Simulation summary

According to DFT-r2SCAN, the (02-1) surface of Cu2Se2SnTe2Zn in P1 (remark: may be polar) has a surface energy per unit area of 0.4 J/m2. At the DFT-PBEsol level, the (001) surface of Nb5O9Sr2 in P4/mmm shows a surface energy per unit area of 1.1 J/m2.